Simulation summary

compound & symmetry & case & functional & density of electronic states g(E) within roughly 0.4 eV on either side of the Fermi level [states/eV per atom] \\
\hline
monoclinic TaSi7C8 & #8 & neutral Si-on-C antisite defect (site 2 of 8), simulation box of 32 atoms & HSEsol & 0.060 \\
Zr2TiRe8Al & P3m1 & - & OFR2 & 0.787 \\
tetragonal MgZrIn6 & #123 & Cu substituting for Mg, 1 of 4 replaced & r2SCAN meta-GGA & 0.426 \\
ZrMoSe3Te & P3m1 & Sb substituting for Se (site 2 of 3), 1 in 12 & LAK & 0.450 \\
cubic HfZrV4 & #216 & - & WC & 1.928 \\
tetragonal MgSc2InN & #123 & neutral H interstitial defect, simulation box of 30 atoms & HSE12+SOC & 0.155 \\
orthorhombic CaPtAl & #57 & - & BEEF-vdW & 0.466 \\
tetragonal WPt14Pd & #123 & - & optB86b-vdW & 1.223 \\